DFT results

Compound  Symmetry  experiment  Functional  Calculated band gap [eV]
TiRhGe  F-43m  -  r2SCAN  0.00
tetragonal Nb4Pd5Sn5  No. 82  -  HSE06  0.86
monoclinic Na2LuBiS4  No. 10  -  HSE06 with spin-orbit coupling  2.25
trigonal NpOsPd  No. 156  -  PBE  0.00
tetragonal CaHfN2  No. 141  -  HSE06  1.08
triclinic Ba4(Se2)(HF2)2F4  No. 2  -  HSE06  3.05
monoclinic CsNaLa2O4  No. 6  -  HSE06  4.15
tetragonal CdVF4  No. 109  -  r2SCAN  0.00
tetragonal cesium hydroxide  No. 99  -  HSE06  5.41
cubic KLaBiScO6  No. 216  -  r2SCAN  2.78
rhombohedral tantalum diboride  No. 166  TaB2 (P6/mmm): band gap 0 eV (metallic, no gap)  r2SCAN  0.00
I-copper tungsten selenide  -  -  HSE06+D3  1.85
rhombohedral tungsten carbide  No. 166  WC (P-6m2): band gap 0 eV (a metal, no gap)  r2SCAN  0.00
Cu2GaSe2I  Cmc21  -  r2SCAN+rVV10  0.30
cubic ThRhSb  No. 216  -  HSE06  1.18
rhombohedral Bi2SnSe4  No. 166  -  HSE06 with spin-orbit coupling  0.00